Computed values

hexagonal Cr2TiHfGe2 (#189) by r2SCAN meta-GGA -> total magnetic moment per atom 0.6 μB/atom
BiHfO3F (Pc) by HSE06 hybrid DFT -> total magnetic moment per atom 0.0 μB/atom
tetragonal ZnCu (#141) by r2SCAN meta-GGA -> total magnetic moment per atom 0.0 μB/atom
monoclinic SbAsS3 (#14) by r2SCAN+rVV10 -> total magnetic moment per atom 0.0 μB/atom
hexagonal SnCuLu (#186) by GGA-PBE -> total magnetic moment per atom 0.0 μB/atom
orthorhombic RuUB4 (#65) by GGA-PBE -> total magnetic moment per atom 0.0 μB/atom
Cd(OH)2 (P31m) by r2SCAN+D4 -> total magnetic moment per atom 0.0 μB/atom
orthorhombic FeCaC2 (#38) by r2SCAN meta-GGA -> total magnetic moment per atom 0.0 μB/atom
cubic Pb2Rb2S3 (#199) by GGA-PBEsol -> total magnetic moment per atom 0.0 μB/atom
orthorhombic VCrLiCl6 (#43) by GGA-PBE -> total magnetic moment per atom 0.7 μB/atom
rhombohedral manganese(II) hexafluoroarsenate (#148) by r2SCAN+U -> total magnetic moment per atom 0.0 μB/atom
cubic Mg2LuYb (#225) by r2SCAN meta-GGA -> total magnetic moment per atom 0.0 μB/atom
K2CuNiCl6 (P21/c) by HSE06+D3 -> total magnetic moment per atom 0.0 μB/atom
orthorhombic TiScSi2 (#38) by r2SCAN meta-GGA -> total magnetic moment per atom 0.0 μB/atom
orthorhombic VCsTeO6 (#74) by r2SCAN+U -> total magnetic moment per atom 0.0 μB/atom
KGd2CuSe4 (Cmcm) by r2SCAN+rVV10 -> total magnetic moment per atom 0.0 μB/atom
PbBiOSF (Pnma) by r2SCAN+rVV10 -> total magnetic moment per atom 0.0 μB/atom
tetragonal BiSmBa (#139) by r2SCAN meta-GGA (remark: 4f moments left out) -> total magnetic moment per atom 0.3 μB/atom
orthorhombic NaCsH2 (#64) by r2SCAN meta-GGA -> total magnetic moment per atom 0.0 μB/atom
monoclinic CuSi4P3 (#9) by r2SCAN meta-GGA -> total magnetic moment per atom 0.0 μB/atom
trigonal cesium antimony bromide by r2SCAN meta-GGA -> total magnetic moment per atom 0.0 μB/atom
NaCl-type mercury telluride by r2SCAN+D4 -> total magnetic moment per atom 0.0 μB/atom
3R-Lu2CCl2 by r2SCAN+rVV10 -> total magnetic moment per atom 0.0 μB/atom
orthorhombic PtIrLaSi (#63) by r2SCAN meta-GGA -> total magnetic moment per atom 0.0 μB/atom